Calculated properties

[DFT-LDA] MnFeBr4 [R-3m], Se incorporated on the Br sublattice (Se_Br) (next to 3 Mn), 1 out of 16: mean density of states in a window of roughly ±0.4 eV centred on E_F = 0.723 states/eV per atom, degree of spin polarisation around E_F = -53.57 %, total spin moment m_s of the cell = 35.04 μB, maximum local spin moment = 4.328 μB